Simulation summary

Cs1 P1 Zn1 (space group P6_3/mmc) was studied in WC (remark: doubtful: it includes the strain energy of another functional's geometry), where its ΔEf equals -0.42 eV per atom.
Within LDA, a two-dimensional (2D) nanosheet of Ga1 Ni3 Te2 (bilayer, 180° twist, Te on top of Te) is found to have a work function of 4.51 eV.
Within HSE, Pt3 Ta1 (space group P-6m2) is found to have a calculated band gap Eg of 0.00 eV.
Within PET-OMAD-S (machine-learned potential), ZrGaSn2 (space group I4/mmm) is found to have a ΔEf of -0.35 eV per atom.
Within AK13, Ag2 Al1 O4 Sc1 (space group P2/m) (1/1 superlattice) (remark: doubtful) is found to have a direction-averaged hole mass mh (harmonic mean) of 0.973 m_e.
S2 Se2 Sn1 Ti1 (space group P2/m) (2/2 superlattice) was studied in r2SCAN+D3(BJ), where its mean atomic volume equals 22.8 Å³/atom.
Within HSE, Al2 Nb1 Ti1 (space group P4/mmm) (1/1 superlattice) is found to have a mean atomic volume of 16.3 Å³/atom.
NbAsP (space group P2/c) (2 + 2 superlattice) was studied in TM, where its ΔEf equals -0.69 eV per atom.
Within r²SCAN, HfTiO (space group P2/c) (2 + 2 superlattice) is found to have an average distance from Ti to its 3 nearest neighbors of 2.219 angstrom and an average distance from Hf to its 3 nearest neighbors of 2.247 angstrom.
Within GGA-PBEsol, Ca6 Ge1 O2 Sn1 (space group P4/mmm) (1/1 superlattice) is found to have a ΔEf of -1.65 eV per atom.
Ba1 Co1 Fe1 P2 (space group I-4m2) was studied in LDA, where its electronic DOS in a window of about ±0.4 eV centered on the Fermi energy equals 0.582 states/eV per atom.
CoFe3PdNi (space group Pm) was studied in HSE, where its net magnetization equals 2.00 μ_B/atom.